SrZnSnSe4(1 0 0) slab (Fdd2, #43) | r2SCAN+rVV10 | γ_surf: 0.54 J/m^2
Ca8Al8O19 (Cm, #8) | hybrid DFT (HSE06) | net magnetic moment μ: 0.00 μB per atom